DFT results

Q: What does SevenNet-0 (machine-learned potential) give for Al2CrMo3C2 (P3m1) (+2.25% shear deformation between [1-100] and [11-20])?
A: The energy relative to the unstrained cell is 1.223 meV/atom and the shear stress is 1.355 GPa.

Q: What does EAM (force field) give for W4Mo3 (R-3m) (+1.2% biaxial strain in the (0001) plane)?
A: The energy relative to the unstrained cell is 7.166 meV/atom and the mean in-plane stress, positive in tension is 5.979 GPa.

Q: What does HSE06 give for Be2Sn2PbTe5 (I4mm)?
A: The calculated band gap is 0.30 eV.

Q: What does rSCAN give for Hf3MgN4 (Pm-3m)?
A: The density of states within about 0.2 eV of the Fermi level is 0.145 states/eV per atom.